Computed values

DFT-HSE06 predicts that HgZn3SeTe3 (Pmm2) has a lowest optical-branch frequency at the BZ center (negative for an imaginary mode) of 30.73 1/cm.